Simulation summary

crystal  symmetry  case  functional  result  lab value
orthorhombic Cu3GeO4  Pmn2_1, No. 31  -  r2SCAN+rVV10  formation energy -0.98 eV/atom  -
In4Sn3O12  P-1  -  HSE06 hybrid DFT  calculated band gap 2.76 eV  In4Sn3O12 (R-3): optical gap 3.5 eV (rough estimate from transmission spectrum, degenerate n-type sputtered film, optical transmission)
rhombohedral RhFe7Se16  R-3, No. 148  (01-12)-oriented surface, spin-unpolarized  r2SCAN meta-GGA  surface energy 0.90 J/m2  -
tetragonal Cu2BaS2  I4/mmm, No. 139  -  HSE06 hybrid DFT  calculated band gap 1.42 eV  Cu2BaS2 (α, Pnma): band gap 2.3 eV
tetragonal SnTl2Sb  P4mm, No. 99  (103)-oriented surface  r2SCAN meta-GGA  surface energy 0.29 J/m2  -
Ac3Cu  Cmcm  (010) surface  r2SCAN meta-GGA  surface energy 0.60 J/m2  -
rhombohedral Rh2Ni3  R-3m, No. 166  -  r2SCAN meta-GGA  volume 12.2 Å³/atom  -
otavite (CdCO3)  -  -  r2SCAN meta-GGA  density 4.98 g/cm³; energy above competing phases -186 meV/atom; cohesive energy 4.95 eV/atom  density 5.0265 g/cm³ (otavite, X-ray)